DFT results

Crystal & Space group & System & Theory & Remark & Electron affinity [eV] & observed \\
\hline
CoCu2Br4 (101) & I-42m & 4.9 Å thin film & r2SCAN+rVV10 & - & 4.47 & - \\
LiMgCl2Br & P21/m & (001) surface, 9.0 Å film & r2SCAN+rVV10 & - & 2.61 & - \\
SrLi2Se2 (11-20) & P-3m1 & 6.4 Å thin film & SG4 & - & 2.13 & - \\
NiRb2Sb2 (100) & Cmcm & 14.7 Å thin film & r²SCAN & - & 2.32 & - \\
YBa2O3F (100) & P4/nmm & 8.7 Å thin film & TM & - & 1.27 & - \\
GaSe & C2/m & isolated sheet, 2-layer stack & r2SCAN+D3(BJ) & - & 3.58 & GaSe (phase not stated): electron affinity 3.35 eV \\
CuCd2P2O8 (001) & P-1 & 13.0 Å thin film & HSE & - & 3.88 & - \\
Rb2PdN2O4Cl2 & Cmce & (100) surface, 7.6 Å film & GGA-PBEsol & - & 3.26 & - \\
BaAg2SnS2Se2 & C2 & (100) surface, 12.3 Å film & r²SCAN & - & 3.90 & - \\
HfAsP (100) & P4/nmm & 3.6 Å thin film & HISS & - & 4.54 & - \\
Pb3SSe2 (11-20) & P-3m1 & 4.3 Å thin film & GGA-PBEsol & - & 3.24 & - \\
ZnCa4O5 (110) & I4 & 10.4 Å thin film & r2SCAN+rVV10 & - & 1.11 & - \\
IrBaO5 (001) & P-1 & 13.2 Å thin film & HSE12s & doubtful & 5.24 & - \\
KHS (100) & Cmcm & 9.3 Å thin film & SCAN & - & 1.04 & - \\
Hg2SeTe (100) & Pmn21 & 4.5 Å thin film & DFT-LDA & - & 4.26 & - \\
NiRb2Br4Cl2 (101) & I4/mmm & 5.8 Å thin film & GGA-PBEsol & - & 5.51 & - \\
Bi2MnMgS4Br2 (100) & C2/m & 12.5 Å thin film & HISS & not the ground state & 3.76 & - \\
SrCuBiS3 & P21/m & (010) surface, 7.9 Å film & r²SCAN & - & 3.06 & - \\
CuKS (001) & Pnma & 9.3 Å thin film & HISS & - & 2.29 & - \\
GaAl4As3Sb2 & I-4m2 & (100) surface, 4.2 Å film & HISS & - & 3.52 & - \\
CuScBaTe3 (110) & P21/m & 7.6 Å thin film & mBEEF & - & 3.08 & - \\
BiSnCuTe3 (010) & P21/m & 8.5 Å thin film & GGA-PBEsol & - & 3.98 & - \\
BiSrLi (100) & Pnma & 16.2 Å thin film & DFT-LDA & - & 3.44 & - \\
AlGa2Sb3 (10-10) & P63mc & 11.2 Å thin film & r²SCAN & - & 4.05 & - \\